Within DFT-r2SCAN, CaGeTe2 (Fd-3m) is found to have a hole effective mass (harmonic mean over directions) of 0.643 m₀ and an energy difference ΔE with respect to the R-3m ordered configuration of 0.705 meV per atom.